## Sr2PtInO6 [P21/c]
r2SCAN results
mean Bader basin volume (Sr): 15.9 Å³
mean Bader basin volume (Pt): 11.7 Å³
mean Bader basin volume (In): 11.1 Å³
mean Bader basin volume (O): 12.9 Å³

## YMnFeP2 [#119]
r2SCAN results
net magnetic moment: 0.00 μB per atom